Simulation summary

r²SCAN gives Fe₇Ge in Fm3̄m a density of states within about 0.2 eV of the Fermi level of 0.646 states/eV per atom, a spin polarisation near the Fermi level of -43.84 % and a largest spin moment on one atom of 2.899 μB.

r²SCAN gives V3Te2Se2 in C2/m (spins ferromagnetic) (remark: doubtful: it relaxed to a cell whose proportions differ from the given one's by over 8%) a volume of 22 Å³/atom.

PBEsol predicts that Pt₄PdNi in Cmmm has a density of states within about 0.2 eV of the Fermi level of 1.265 states/eV per atom, a spin polarisation near the Fermi level of -13.36 % and a largest spin moment on one atom of 0.694 μB.

HSE06 predicts that YGaI2Cl2 in P-1 has a calculated smallest direct gap of 2.511 eV and a hole mass (harmonic mean over directions) of 0.770 m_e.

r²SCAN predicts that In₂Al₅As₆Sb in R3m (+1.5% uniaxial strain along [1-100]) (remark: doubtful: the gap is so narrow that the bands may be crossed or inverted) has a calculated band gap of 0.1 eV.

PBEsol predicts that Cr₂FePt₉ in P4/mmm has a density of states within about 0.4 eV of the Fermi level of 1.109 states/eV per atom, a spin polarisation near the Fermi level of 26.85 %, a shear modulus (Hill average) of 108.6 GPa, a Young's modulus (Hill average) of 286.2 GPa, an elastic constant C11 of 371.6 GPa and an elastic constant C12 of 205.2 GPa.

TASK gives Hf₂Sn₃S₄Se₆ in P3m1 (+0.75% biaxial strain in the (0001) plane) a hole mass (harmonic mean over directions) of 0.348 m_e.

PBEsol gives Ta₂Ni₂Al in P4/mbm a formation energy of -0.3 eV/atom.

PBEsol gives Mn₅Co₆Si in Immm (+1.5% biaxial strain in the (001) plane) a volume of 11 Å³/atom.

vdW-DF2 predicts that GaAs3Sb4Se4Te8 in Pm has a formation energy of -0.1 eV/atom.

rev-vdW-DF2+SOC predicts that CoAu₅ in P4/mmm (-0.75% biaxial strain in the (001) plane) has a density of states within about 0.2 eV of the Fermi level of 0.710 states/eV per atom, a largest spin moment on one atom of 1.725 μB and a largest orbital moment on one atom, in size of 0.063 μB.

MACE-MPA-0 (machine-learned potential) predicts that La₂SbS in Imma has a volume of 30 Å³/atom.